First-principles data

At the SevenNet-l3i5 (machine-learned potential) level, the (010) surface of PbFe2SnO6 (space group Pmn21) (11.0 Å film) (remark: not the ground state) shows a surface energy γ of 0.47 J/m^2.

At the PET-OMAD-S (machine-learned potential) level, the (11-20) facet of Mg4Pd3Au (space group R-3m) (11.2 Å film) shows a surface energy γ of 1.06 J/m^2.

According to HSE06, the (100) facet of MgCuZn2Se4 (space group I-42m) (11.2 Å film) (remark: doubtful: it includes the strain energy of another functional's geometry) has a surface energy γ of 0.27 J/m^2.

According to HSE06, the (110) surface of LaYRhCu (space group F-43m) (7.4 Å film) (remark: doubtful: it includes the strain energy of another functional's geometry) has a surface energy γ of 0.95 J/m^2.

According to HSE06, the (11-20) facet of Nb2WTiC4 (space group R3m) (4.6 Å film) (remark: doubtful: it includes the strain energy of another functional's geometry) has a surface energy γ of 3.41 J/m^2.

At the PBEsol level, the (110) facet of Pd8Zn2Sb (space group C2/m) (3.9 Å film) shows a surface energy γ of 1.76 J/m^2.

According to PBEsol, the (010) facet of Pb3Sn2S2Te3 (space group Cm) (4.4 Å film) has a surface energy γ of 0.25 J/m^2.

According to r2SCAN, the (001) facet of Mg2Y6C (space group C2/m) (17.1 Å film) (remark: doubtful: it includes the strain energy of another functional's geometry) has a surface energy γ of 1.06 J/m^2.

According to HSE06, the (11-20) facet of Mg7Pd2Ag (space group P3m1) (4.6 Å film) (remark: doubtful: it includes the strain energy of another functional's geometry) has a surface energy γ of 0.75 J/m^2.

According to BLYP, the (101) facet of Nb2Co2In (space group P4/mbm) (8.4 Å film) (remark: doubtful: it includes the strain energy of another functional's geometry) has a surface energy γ of 1.51 J/m^2.

According to PBEsol, the (010) facet of CaPtSi (space group P21/c) (11.5 Å film) has a surface energy γ of 1.19 J/m^2.

At the r2SCAN+SOC level, the (11-20) facet of hexagonal NbSi2 (6.4 Å film) (remark: doubtful: it includes the strain energy of another functional's geometry) shows a surface energy γ of 2.11 J/m^2.

According to r2SCAN, the (110) facet of Zr2AuAg (space group P4mm) (7.4 Å film) has a surface energy γ of 1.59 J/m^2.

According to LDA, the (10-10) surface of SrMgAu2Ga2 (space group P-3m1) (7.7 Å film) (remark: doubtful: it includes the strain energy of another functional's geometry) has a surface energy γ of 1.22 J/m^2.

At the optPBE-vdW level, the (110) facet of LaTa2Fe3 (space group P4/mmm) (6.4 Å film) (remark: doubtful: it includes the strain energy of another functional's geometry) shows a surface energy γ of 1.81 J/m^2.

According to PET-OMat-S (machine-learned potential), the (100) surface of PbCdSnTe3 (space group Imm2) (4.4 Å film) has a surface energy γ of 0.13 J/m^2.

According to HSE06, the (100) surface of SrCuGa2Al (space group I-4m2) (10.5 Å film) (remark: doubtful: it includes the strain energy of another functional's geometry) has a surface energy γ of 1.04 J/m^2.

At the r2SCAN level, the (010) surface of Lu2Si2O7 (space group P21/c) (10.6 Å film) shows a surface energy γ of 1.22 J/m^2.

At the EAM (force field) level, the (100) facet of PtPd3Ni4 (space group I4/mmm) (5.7 Å film) shows a surface energy γ of 1.83 J/m^2.

According to HSE06, the (11-20) facet of KCaBiI6 (space group P312) (7.9 Å film) has a surface energy γ of 0.14 J/m^2.

According to PET-OMAD-S (machine-learned potential), the (100) facet of Nb6VPt (space group I4/mmm) (11.4 Å film) has a surface energy γ of 2.18 J/m^2.

At the r2SCAN level, the (101) facet of NaFeP (space group P4/nmm) (6.5 Å film) (remark: doubtful: it includes the strain energy of another functional's geometry) shows a surface energy γ of 0.98 J/m^2.

At the WC level, the (101) facet of Nb4AlB (space group P4/mcc) (7.7 Å film) (remark: doubtful: it includes the strain energy of another functional's geometry) shows a surface energy γ of 2.80 J/m^2.

According to LDA, the (101) facet of Zr5AlPb2 (space group I4/mcm) (12.3 Å film) (remark: doubtful: it includes the strain energy of another functional's geometry) has a surface energy γ of 1.82 J/m^2.

At the SCAN+rVV10 level, the (100) surface of AgZnPO4 (space group I-4) (5.1 Å film) (remark: doubtful: it includes the strain energy of another functional's geometry) shows a surface energy γ of 0.73 J/m^2.

At the PET-OMat-S (machine-learned potential) level, the (10-11) facet of Sm2O2S (space group P-3m1) (8.9 Å film) shows a surface energy γ of 1.37 J/m^2.

At the SevenNet-0 (machine-learned potential) level, the (100) surface of In2BPAs2 (space group Imm2) (7.6 Å film) shows a surface energy γ of 0.24 J/m^2.

At the PBEsol level, the (100) facet of Ir4CuGa3 (space group I4/mmm) (6.4 Å film) shows a surface energy γ of 1.95 J/m^2.

At the r2SCAN level, the (11-20) surface of Hf2CBi (space group P63/mmc) (6.8 Å film) shows a surface energy γ of 1.63 J/m^2.

According to MACE-MPA-0 (machine-learned potential), the (010) facet of ordered Ge0.75Si0.25C (space group Cm) (16.3 Å film) has a surface energy γ of 0.56 J/m^2.

At the PET-OMat-S (machine-learned potential) level, the (010) surface of In2Ga2P3As (space group Cm) (6.0 Å film) shows a surface energy γ of 0.54 J/m^2.

According to r2SCAN+D3(BJ)-ATM, the (110) surface of Al2PAs (space group I-42d) (3.9 Å film) (remark: doubtful: it includes the strain energy of another functional's geometry) has a surface energy γ of 0.85 J/m^2.